We ran ωB97M-V//r2SCAN+rVV10 on the reaction N-H* + HfI4 → N-HfI3* + HI on β-Si<sub>3</sub>N<sub>4</sub>(0001) with 6.0 OH/nm² and 6.0 NH/nm² (surface cell area 1.50 nm²) (remark: r2SCAN+rVV10 missed its lab check on barriers; includes a surface proton's move; other bonds change too; the saddle may be that of another motion; the slab has a lower form) and found that its reaction barrier from the adsorbed state is 2.64 eV.

When the etch step Cl2(g) → Cl (on a further Si) + Cl (on a further Si), with the surface's Si-Si and Si-Si parted (the first reaction of Cl2 near the Si-Si back bond of (*Si)SiCl3; once the site has reacted with 2 HCl) on Si(111):H with one H per top Si (1.15 nm² supercell) is calculated with r2SCAN+rVV10 (remark: this method missed its lab check on barriers; another bond may react more easily), the energy barrier from the adsorbed state is 0.74 eV, the E<sub>TS</sub> − E<sub>separated</sub> reactants is 0.49 eV, the energy barrier for the back reaction is 1.33 eV and the overall energy barrier (largest energy rise from any state to any later state) is 0.74 eV.

We ran optB88-vdW//r2SCAN+rVV10 on the reaction O-[C4H12NSi]* + Hf(OtBu)4 → O-Hf(OtBu)3* + [C4H12NSi]OtBu (Hf(OtBu)4 = tetrakis(tert-butoxo)hafnium) at a full inhibitor layer of bis(dimethylamino)dimethylsilane (bound by SiMe2(NMe2)2 + H* → SiC4H12N* + C2H7N; 2.1 per nm²), less one molecule per cell, on amorphous SiO<sub>2</sub> with 4.1×10¹⁴ OH/cm² (surface cell area 1.45 nm²) (remark: not checked against measurements; crowded by its periodic images; from a constrained structure, not a true saddle; one patch of a glass that a learned potential made; the reference layer relaxed to a lower form; the slab has a lower form) and found that its reaction barrier from the adsorbed state is 1.96 eV.

We ran optB88-vdW//r2SCAN+rVV10 on the reaction Ge-H* + BCl3 → Ge-BCl2* + HCl on Ge(100)-2×1:H, with a single H on every dimer atom (surface cell area 1.28 nm²) (remark: r2SCAN+rVV10 missed its lab check on barriers) and found that its reaction barrier from the adsorbed state is 1.34 eV and its energy of the transition state with respect to the separated reactants is 0.95 eV.

We ran rev-vdW-DF2//r2SCAN+rVV10 on the reaction NH2* → NH* + H* (decomposition of an adsorbed fragment; the group's H moves to a surface C atom that is two bonds from its site) at two neighbouring atoms of a step's edge (C-NH2 and bare C) on stepped (0001) surface of 4H-SiC (bilayer step height), all other surface sites capped by H (2.62 nm² supercell) (remark: r2SCAN+rVV10 missed its lab check on barriers; the reference surface relaxed to a lower form) and found that its activation energy E<sub>a</sub> is 1.03 eV and its activation energy for the back reaction is 1.38 eV.

We ran RPBE//r2SCAN+rVV10 on the reaction CCTBA → CO* + C11H10Co2O5* (dissociative adsorption) on bare (0001)-oriented α-Al<sub>2</sub>O<sub>3</sub> substrate (1.37 nm² supercell) (remark: r2SCAN+rVV10 missed its lab check on barriers; a lower path may exist; a more strongly bound state lies off this path) and found that its energy barrier measured from the adsorbed state is 2.21 eV and its overall activation energy, largest rise from any state to a later one is 2.52 eV.

We ran rev-vdW-DF2//r2SCAN+rVV10 on the reaction OH* + EtOH → OEt* + H2O (EtOH = ethanol) on amorphous Ta<sub>2</sub>O<sub>5</sub> with 4.7×10¹⁴ OH/cm² (surface cell area 1.27 nm²) (remark: r2SCAN+rVV10 missed its lab check on barriers; one patch of a glass that a learned potential made; the slab has a lower form) and found that its reaction barrier from the adsorbed state is 0.67 eV and its energy of the transition state with respect to the separated reactants is -0.39 eV.

We ran rev-vdW-DF2//r2SCAN+rVV10 on the reaction Hacac → acac* + H* (by O-H scission; Hacac = acetylacetone (enol)) on amorphous HfO<sub>2</sub> with 6.7×10¹⁴ OH/cm² (surface cell area 1.19 nm²) (remark: r2SCAN+rVV10 missed its lab check on barriers; one patch of a glass that a learned potential made) and found that its reaction barrier from the adsorbed state is 0.28 eV and its energy of the transition state with respect to the separated reactants is -0.88 eV.

When the reaction Ru(tmm)(CO)3 → Ru(tmm)(CO)3* (between the inhibitors; Ru(tmm)(CO)3 = tricarbonyl(trimethylenemethane)ruthenium) at a full inhibitor layer of (dimethylamino)trimethylsilane (bound by SiMe3(NMe2) → SiC5H14N* + ½ H2; 2.0 per nm²) on Mo (110), bare (surface cell area 1.54 nm²) is calculated with rev-vdW-DF2//r2SCAN+rVV10 (remark: not checked against measurements; its electronic state is in doubt; the inhibitors move aside, over an unknown barrier; the top may be a constrained point on the way into the layer), the reaction barrier from the adsorbed state is 0.75 eV.

We ran r2SCAN on r2SCAN+rVV10 geometries on the reaction Hf-O + NH3 → Hf-NH2 + H-O of one molecule with one Hf-O bond in vitreous HfSiO<sub>4</sub> (breaking one 1.93 Å bond, chosen for its low saddle-point energy, between an attacked Hf with 6 O ligands and a leaving O linking 2 Hf at an angle of 144°) (remark: barely checked against measurements; a learned potential made the glass; other bonds change too; probably about 0.2 eV too low, to judge by coupled cluster on molecules; the search is unsure in glasses with a metal; includes the molecule's move from another atom, where it may react more easily; the attacked bond doesn't fully break) and found that its E<sub>TS</sub> − E(lowest state of the molecule beside the bond) is 0.43 eV.

We ran rev-vdW-DF2//r2SCAN+rVV10 on the reaction O-H* + SiMe2(NMe2)2 → O-SiMe2(NMe2)* + HNMe2 (SiMe2(NMe2)2 = bis(dimethylamino)dimethylsilane) on amorphous TiO<sub>2</sub> with 4.1×10¹⁴ OH/cm² (surface cell area 1.46 nm²) (remark: r2SCAN+rVV10 missed its lab check on barriers; one patch of a glass that a learned potential made; the saddle may be that of another motion) and found that its reaction barrier from the adsorbed state is 0.34 eV and its energy of the transition state with respect to the separated reactants is -0.82 eV.

We ran r2SCAN+rVV10 on the etch step *Cu + *H → CuH(g) (the Cu is an adatom, and takes H from the terrace) on Cu(111) with 1.1 H per nm² on its terrace (0.88 nm² cell) (remark: not checked against measurements; a higher saddle may lie on the way) and found that its energy barrier is 0.23 eV and its overall barrier height with desorption, max(E<sub>j</sub> − E<sub>i</sub>) for state j after state i is 2.85 eV.

When the reaction OH* → O* + H* (decomposition of an adsorbed fragment; the group's H moves to a surface N atom that is three or more bonds from its site, and its O atom bonds to a surface Ga atom that is two bonds from its site) at two bonded surface atoms (Ga-OH and N-H) on otherwise clean GaN(10-10) (1.32 nm² cell) is calculated with HSE06-D3(BJ)//r2SCAN+rVV10 (remark: r2SCAN+rVV10 missed its lab check on barriers), the activation energy E<sub>a</sub> is 1.57 eV and the activation energy for the back reaction is 0.66 eV.

When the reaction Cl* + H* → HCl(g) (recombinative desorption) at the two atoms of one dimer (Si-Cl and Sn-H) on otherwise clean Si(001)-2×1 (2.36 nm² cell) is calculated with RPBE//r2SCAN+rVV10 (remark: r2SCAN+rVV10 missed its lab check on barriers), the activation energy E<sub>a</sub> is 1.65 eV, the energy barrier of the reverse surface reaction, from adsorbed products is 0.20 eV and the overall kinetic barrier for reaction and desorption (largest cumulative climb between any state and a later one) is 1.65 eV.

When the reaction Si2Cl6 → SiCl3* + SiCl3* on TiN(100) (clean surface) (surface cell area 1.16 nm²) is calculated with RPBE//r2SCAN+rVV10 (remark: r2SCAN+rVV10 missed its lab check on barriers; the adsorbed molecule has a nearly broken bond), the reaction barrier from the adsorbed state is 0.58 eV.

When the etch step *ReO2 + *O → ReO3(g) (the Re is an adatom, and takes O from the terrace) on Re(0001) with its terrace covered by 8.6 O per nm² (1.05 nm² supercell) is calculated with RPBE//r2SCAN+rVV10 (remark: not checked against measurements; a higher saddle may lie on the way), the energy barrier is 0.91 eV and the transition-state energy relative to the adsorbed products is 0.67 eV.